DFT results

P-for-Hf substitution at the (010)-plane 180° ferroelectric domain wall in o-phase (Pca2_1) Hf0.5Zr0.5O2, Pbca-type DW (tetragonal-mode reversal, no polar-layer shift), alternating (001) cation planes, charge state +1, defect site (0, 0, 0) of the nonpolar parent, 53 Å² of DW per defect; r²SCAN+rVV10; shortest phosphorus bond at the most stable domain-wall position: 1.56 angstrom; q_Bader(P) at the most stable domain-wall site: 3.86 e; shortest P bond length in the preferred domain: 1.56 angstrom; Bader charge on P in the energetically favored domain: 3.86 e